Q: What does LDA + Kubo-Greenwood on PBEsol geometries give for randomly distributed Ti vacancies in titanium disilicide (Cmcm, No. 63) (6.1 per 100 lattice sites, or 18% of the Ti sites, atoms at rest, averaged over directions) (remark: not checked against measurements)?
A: The ρ$_{res}$ is 166 uOhm cm and the residual electrical resistivity normalized by defect concentration is 27 μΩ cm per % of sites.

Task: estimate the LDA + Kubo-Greenwood on PBEsol geometries result for Al randomly substituted for W in wolfram (Im$\bar{3}$m, No. 229) (3.0 per 100 lattice sites, atoms at rest, averaged over directions) (remark: not checked against measurements; spin-orbit coupling, which is left out, would probably raise it).
Answer: ρ$_{res}$ 20.9 uOhm cm and residual electrical resistivity normalized by defect concentration 7.0 μΩ cm per % of sites

Task: estimate the PBEsol + Kubo-Greenwood result for Cl randomly substituted for C in tantalum(IV) carbide (Fm$\bar{3}$m, No. 225) (5.8 per 100 lattice sites, or 12% of the C sites, atoms at rest, averaged over directions) (remark: not checked against measurements).
Answer: ρ$_{res}$ 75.3 uOhm cm and residual electrical resistivity normalized by defect concentration 13 μΩ cm per % of sites

Task: estimate the LDA + Kubo-Greenwood on PBEsol geometries result for randomly placed H atoms on N sites in TiN (Fm-3m) (5.8 per 100 lattice sites, or 12% of the N sites, atoms at rest, averaged over directions) (remark: not checked against measurements).
Answer: ρ$_{res}$ 68.7 uOhm cm and residual electrical resistivity normalized by defect concentration 12 μΩ cm per % of sites

Q: What does LDA + Kubo-Greenwood on PBEsol geometries give for site-exchange disorder in AlRe$_2$ (I4/mmm, No. 139) (long-range order parameter -0.01, where 1 is ordered and 0 random, atoms at rest, averaged over directions) (remark: not checked against measurements; a cell changed shape, which a film might not allow)?
A: The ρ$_{res}$ is 176 uOhm cm.

Task: estimate the LDA + Kubo-Greenwood on PBEsol geometries result for Si randomly substituted for Ti in titanium monosilicide (Pnma, No. 62) (12.0 per 100 lattice sites, or 24% of the Ti sites, atoms at rest, averaged over directions) (remark: not checked against measurements; may be somewhat high, as the method gives the perfect crystal a resistivity too; the host has few or slow carriers, so it may be off severalfold; the lattice partly rebuilt itself on relaxing).
Answer: ρ$_{res}$ 169 uOhm cm and residual electrical resistivity normalized by defect concentration 14 μΩ cm per % of sites

Task: estimate the PBEsol + Kubo-Greenwood result for site-exchange disorder in nickel monoaluminide (Pm$\bar{3}$m, No. 221) (long-range order parameter 0.91, where 1 is ordered and 0 random, atoms at rest, averaged over directions) (remark: not checked against measurements).
Answer: ρ$_{res}$ 15.6 uOhm cm

Q: What does r2SCAN + Kubo-Greenwood on PBEsol geometries give for randomly distributed Ta vacancies in tantalum(III) nitride (P$\bar{6}$m2, No. 187) (11.8 per 100 lattice sites, or 24% of the Ta sites, atoms at rest, averaged over directions) (remark: not checked against measurements; unreliable and perhaps mostly an artifact, as the method gives even the perfect crystal a sizable resistivity; the host has few or slow carriers, so it may be off severalfold; a cell changed shape, which a film might not allow)?
A: The ρ$_{res}$ is 572 uOhm cm and the residual electrical resistivity normalized by defect concentration is 49 μΩ cm per % of sites.

Q: What does LDA + Kubo-Greenwood on PBEsol geometries give for randomly distributed Si vacancies in nickel disilicide (Fm$\bar{3}$m, No. 225) (12.1 per 100 lattice sites, or 18% of the Si sites, atoms at rest, averaged over directions) (remark: not checked against measurements; not fully relaxed)?
A: The ρ$_{res}$ is 117 uOhm cm and the residual electrical resistivity normalized by defect concentration is 9.7 μΩ cm per % of sites.

Task: estimate the LDA + Kubo-Greenwood on PBEsol geometries result for a-Ru$_{80}$N$_{20}$ (melt-quenched, atoms at rest) (remark: the same calculation in r2SCAN missed its lab check on glasses; a learned potential made the glass).
Answer: residual dc resistivity 106 uOhm cm

Q: What does PBEsol + Kubo-Greenwood give for a-W$_5$Si$_3$ (melt-quenched, atoms at rest) (remark: the same calculation in r2SCAN missed its lab check on glasses; a learned potential made the glass)?
A: The residual dc resistivity is 165 uOhm cm.

Q: What does r2SCAN + Kubo-Greenwood on PBEsol geometries give for N atoms randomly occupying interstitial sites in moly disilicide (I4/mmm, No. 139) (12.2 per 100 lattice sites, atoms at rest, averaged over directions) (remark: not checked against measurements; the true value may be far higher, owing to localization; the host has few or slow carriers, so it may be off severalfold; not fully relaxed)?
A: The ρ$_{res}$ is 679 uOhm cm and the residual electrical resistivity normalized by defect concentration is 56 μΩ cm per % of sites.

Task: estimate the r2SCAN + Kubo-Greenwood on PBEsol geometries result for B randomly substituted for Si in cobalt disilicide (Fm$\bar{3}$m, No. 225) (5.8 per 100 lattice sites, or 9% of the Si sites, atoms at rest, averaged over directions) (remark: not checked against measurements; many defects may have changed form on relaxing).
Answer: ρ$_{res}$ 141 uOhm cm and residual electrical resistivity normalized by defect concentration 24 μΩ cm per % of sites

Task: estimate the LDA + Kubo-Greenwood on PBEsol geometries result for O atoms randomly occupying interstitial sites in iridium (Fm$\bar{3}$m, No. 225) (12.0 per 100 lattice sites, atoms at rest, averaged over directions) (remark: not checked against measurements).
Answer: ρ$_{res}$ 59.1 uOhm cm and residual electrical resistivity normalized by defect concentration 4.9 μΩ cm per % of sites

Task: estimate the r2SCAN + Kubo-Greenwood on PBEsol geometries result for Al randomly substituted for Ni in NiAl$_3$ (Pnma, No. 62) (6.2 per 100 lattice sites, or 25% of the Ni sites, atoms at rest, averaged over directions) (remark: not checked against measurements; many defects may have changed form on relaxing; a cell changed shape, which a film might not allow).
Answer: ρ$_{res}$ 46.3 uOhm cm and residual electrical resistivity normalized by defect concentration 7.4 μΩ cm per % of sites

Q: What does LDA + Kubo-Greenwood on PBEsol geometries give for Si randomly substituted for Ir in iridium monosilicide (Pnma, No. 62) (12.0 per 100 lattice sites, or 24% of the Ir sites, atoms at rest, averaged over directions) (remark: not checked against measurements; the true value may be far higher, owing to localization; part may come from the host's own distortion; a cell changed shape, which a film might not allow)?
A: The ρ$_{res}$ is 393 uOhm cm and the residual electrical resistivity normalized by defect concentration is 33 μΩ cm per % of sites.